| Formula | Case | Functional | Maximum H–Sn–H valence angle [degrees] |
|---|---|---|---|
| gaseous SnH3Cl⁻ | doublet, anion of: chlorotrihydridotin | ωB97X-D3(BJ) | 103 |